{"compound": "AlH(CH3)/Al-terminated Al3Ta(110) with an Br precoverage of 7.2 nm⁻²", "system": "1.4 nm² cell", "method": "rev-vdW-DF2", "remark": "the surface itself rearranges; an adsorbed state may be short-lived; the layer has a lower arrangement that the search missed; may include a further rebuilding of the surface", "Bader net charge Q_ads [e]": 0.88, "adsorbate-induced work function change [eV]": -0.39, "harmonic ν_max of the adsorbate [1/cm]": 3047}
{"compound": "amorphous indium gallium zinc oxide with an atomic ratio of In:Ga:Zn = 2:1:3", "system": "O atom (bonded to 1 In, 1 Ga and 2 Zn; 3.41 Å from the defect) at an O vacancy (charge 0; the missing O was bonded to 2 In and 1 Zn; nearest metals Zn at 1.3 Å, In at 2.1 Å, In at 2.2 Å, Ga at 2.9 Å and Ga at 3.0 Å)", "method": "LAK on r2SCAN geometries", "remark": "such values missed their lab check; a learned potential made the glass", "¹⁷O quadrupolar coupling constant C_Q [MHz]": -2.88}
{"compound": "F-terminated α-Al2O3(0001) (15.3 F/nm²)", "system": "ligand transfer F* + BCl3 → Cl* + BFCl2, which hands Cl to a top Al atom (originally bonded to 3 O and 3 F; already with 2 Cl in place of as many F), 1.37 nm² cell", "method": "rev-vdW-DF2//r2SCAN+rVV10", "remark": "r2SCAN+rVV10 missed its lab check on barriers; a lower path may exist; a surface atom is also pulled from its site", "ETS − E_separated reactants [eV]": 1.48, "ETS − E_products(ads) [eV]": 0.66}
{"compound": "HfZrO4", "space_group": "Pc", "system": "N on O's site next to N on O's site, an ordered alloy, in its lowest form at each charge", "method": "DD-r2SCAN", "remark": "not checked against measurements", "relaxation volume in charge state +3 with the Fermi level at the valence band maximum [Å3]": 11.5, "relaxation volume of the defect with charge +3, electron chemical potential at the CBM [Å3]": 18.0}
{"compound": "amorphous Ga-Zn oxide (Ga:Zn = 1:1)", "system": "Ga atom (bonded to 4 O; 2.74 Å from the defect) at interstitial H (charge -1; as H on metal; nearest metals Zn at 1.7 Å, Ga at 1.8 Å, Zn at 2.6 Å, Ga at 2.7 Å and Zn at 2.7 Å)", "method": "HSE06 on r2SCAN geometries", "remark": "such values missed their lab check; a learned potential made the glass; usually not the lowest form at this charge", "⁷¹Ga quadrupole coupling C_Q (eQV_zz/h) [MHz]": -16.3}
{"compound": "Al(C2H5)F on Al-terminated NiAl(100)", "method": "optB88-vdW//rev-vdW-DF2", "remark": "the same calculation in rev-vdW-DF2 missed its lab check", "formation energy taking Al(s), CH4(g), HF(g) and H2(g) as the reference states [eV]": -1.84}
{"compound": "gaseous La(SiH3)3", "system": "name: tris(silyl)lanthanum", "method": "G0W0@ωB97X-D3(BJ)//ωB97X-D3(BJ)", "remark": "not checked against measurements", "binding energy of occupied level 7, counted from the highest, with levels of like energy grouped [eV]": 16.8, "binding energy of occupied level 8, counted from the highest, with levels of like energy grouped [eV]": 17.4, "binding energy of occupied level 9, counted from the highest, with levels of like energy grouped [eV]": 26.4}
{"compound": "monoclinic HfO2", "system": "point defect Fe_Hf, charge -2, 4 unpaired electrons, no free-carrier scattering, averaged over directions", "method": "r2SCAN + T-matrix and Boltzmann transport", "remark": "this method missed its lab check on dopants that give free carriers; the defect's scattering is probably a little low; leaves out scattering by the defect's spin or reorientation; the host's anharmonic force constants fit less well than usual", "concentration of defects at which the phonon thermal conductivity at room temperature falls by 10% [per cm³]": 6.5e+19, "concentration of defects at which the phonon thermal conductivity at room temperature falls by 50% [per cm³]": 9.4e+20}
{"compound": "hydroxylated (0001) surface of hexagonal La2O3 with 10.0 OH groups per nm²", "system": "C atom (in CH3Al; bonded to 3 H and Al) of the adsorbed product of the step O-H* + O-AlMe2* → (O)2AlMe* + CH4 (earlier: AlMe3 monomer binds at O-H and loses Me as CH4), coverage 0.83 per nm²", "method": "r2SCAN ΔSCF on r2SCAN+rVV10 geometries", "remark": "not checked against measurements; one of several forms of this termination; the surface is metastable, as it has a lower form; the product may have lower forms", "initial-state C 1s binding-energy shift vs. C bound to 3 H and Al in gas-phase trimethylaluminum [eV]": -1.31}
{"compound": "orthorhombic (Pca2_1) HfO2(111) ferroelectric capacitor with Ru(0001) electrodes at zero bias", "system": "6 cation planes thick, hcp Ru strained to fit the film, abrupt single-domain model, polarization counted from cubic fluorite, with 1/2 O removed for each outermost cation at its top interface, polarized away from the top interface", "method": "PBEsol on r2SCAN+rVV10 geometries", "remark": "not checked against measurements", "change in the top electron barrier on going from the stoichiometric to the off-stoichiometric interface [eV]": -0.16}
{"compound": "aqueous cleavage of the Si-N bond of Si(NH2)2(OH)-NH2 (a cluster model of silicon nitride) by the HO2⁻ anion with its O-O bond intact", "system": "3 further explicit waters, etchant at 1 mol/L, associative path", "method": "ωB97M-V/C-PCM//B3LYP-D4", "remark": "this method missed its lab check", "G_rel of the reactant complex (RC) at 25 °C, with the infinitely separated reactants set to zero [kJ mol⁻¹]": 4.2, "Gibbs free energy change at 25 °C from the separated reactants to transition state 1 (Si-O bond-forming step) [kJ mol⁻¹]": 40.6, "free energy of intermediate 1 (adduct) at 25 °C with respect to the separated reactants [kJ mol⁻¹]": 23.7, "ΔG‡(TS2, H transfer) measured from the separated reactants at 25 °C [kJ mol⁻¹]": 35.8, "Gibbs free energy of the second intermediate (adduct) relative to the separated reactants at 25 °C [kJ mol⁻¹]": 17.6, "TS3 free energy referenced to the free reactants (H transfer, 25 °C) [kJ mol⁻¹]": 22.1}
{"compound": "CoCl2(10-14) with one added CoCl2 unit", "system": "reaction Co(CO)* + CO(g) → Co(CO)2* at the added Co atom (originally bonded to 4 Cl), 1.49 nm² cell", "method": "r2SCAN+rVV10", "remark": "not checked against measurements", "ΔE_rxn for the ligand-uptake step [eV]": -0.95}